Computed values

EAM (force field) run on TaCoAl10 [R-3], -0.8% biaxial strain in the (0001) plane (remark: doubtful: it relaxed to a cell whose proportions differ from the given one's by over 8%) finished: energy relative to the unstrained cell = 1.176 meV/atom, mean in-plane stress, positive in tension = -1.467 GPa
PET-OMAD-S (machine-learned potential) run on Ir2GeSi [Pmn21], -3% uniaxial strain along [100], other dimensions held finished: energy relative to the unstrained cell = 7.981 meV/atom, uniaxial stress, positive in tension = -5.802 GPa
PET-OMAD-S (machine-learned potential) run on rock-salt lead monoselenide, ε_[111] = -1%, uniaxial finished: energy relative to the unstrained cell = 0.247 meV/atom, uniaxial stress, positive in tension = -0.272 GPa
non-SCC DFTB (tight binding) run on monoclinic silicon(IV) oxide (SiO₂) [No. 15], ε_[010] = -3%, uniaxial finished: energy relative to the unstrained cell = 1.571 meV/atom, uniaxial stress, positive in tension = -1.212 GPa
PBE run on monoclinic ordered Sn₀.₂₅Ge₀.₅Si₀.₂₅ [No. 8], ε_[100] = -1.5%, uniaxial finished: energy relative to the unstrained cell = 1.963 meV/atom, uniaxial stress, positive in tension = -1.622 GPa
PET-OMat-S (machine-learned potential) run on monoclinic Ni1 Si4 Ti1 Zr2 [No. 6], ε_[010] = -2%, uniaxial finished: energy relative to the unstrained cell = 2.883 meV/atom, uniaxial stress, positive in tension = -3.062 GPa
GFN1-xTB (tight binding) run on MoSSe [P3m1], -3% biaxial strain in the (0001) plane (remark: doubtful: it relaxed to a cell whose proportions differ from the given one's by over 8%) finished: energy relative to the unstrained cell = 19.01 meV/atom, mean in-plane stress, positive in tension = -5.588 GPa
rigid-ion Morse (force field) run on spinel zinc chromite, under biaxial strain of -1.2% in the (001) plane (remark: not the ground state) finished: energy relative to the unstrained cell = 2.406 meV/atom, mean in-plane stress, positive in tension = -3.119 GPa